Calculated properties

* RbAs4N3O6 (P6/mmm, hexagonal): DD-r²SCANH photon energy at which the absorption coefficient reaches 10 μm⁻¹ 6.120 eV, optical reflectivity at a wavelength of 589 nm 8.513 %, real part of the complex refractive index at 589 nm 1.824, extinction coefficient k at 589 nm 0.000, real part of the complex refractive index at 193 nm 2.398, extinction coefficient k at 193 nm 0.658
* In2AgLiSe4 (I-4, tetragonal), -1% equibiaxial strain in (100): AM05 effective mass of electrons 0.13 m_0
* SnInMgSb (P4mm, tetragonal), [001] axis strained uniaxially by +0.75%: DFT (LDA) (remark: doubtful) density of states N(E) averaged over approximately E_F ± 0.2 eV 0.418 states/eV per atom, average Fermi velocity 9.064 10⁵ m/s
* RhAs (rhodium monoarsenide) (P63/mmc, hexagonal): DFT-PBEsol E_f -0.41 eV atom⁻¹
* Hf3NiO (Cmcm), on the lattice of Hf3NiN: DFT-PBEsol bulk modulus B 178 GPa
* Sr4ZnCdSi4O2S12 (P-4): DFT-HSE06 effective mass of electrons 0.37 m_0
* SrBa2P2O8 (R-3m, rhombohedral): GW (G0W0 from r²SCAN) calculated bandgap energy 8.04 eV
* AlAg2ZnBa4 (Cm, monoclinic): optPBE-vdW density of states N(E) averaged over approximately E_F ± 0.4 eV 0.946 states/eV per atom
* ordered Au2Si0.25Ge0.75S3 (P1, triclinic): DFT-PBEsol calculated min. direct gap 1.297 eV
* GaCoMnTi (F-43m, cubic): DFT-PBEsol elastic modulus C12 152.1 GPa, elastic modulus C44 121.9 GPa, largest on-site spin moment 0.914 μ_B, E_MCA (positive: easy axis, negative: easy plane) 0.000 meV atom⁻¹, K_u 0.000 MJ/m³, orbital contribution to the magnetic moment of the most magnetic element 0.046 μ_B
* W2Ge3 (C2/m, monoclinic): DFT-PBEsol density of states N(E) averaged over approximately E_F ± 0.2 eV 0.447 states/eV per atom
* SnTeS4 (P2/m, monoclinic), under +4.5% shear between [100] and [010]: evGW@r²SCAN calculated bandgap energy 1.45 eV